ScAlN2 in Cm; PBEsol; volume: 12.3 Å^3/atom